| compound | symmetry | method | calculated electronic band gap [eV] |
|---|---|---|---|
| SnV4O12 | P-1 | DD-RSH-CAM with spin-orbit coupling | 4.68 |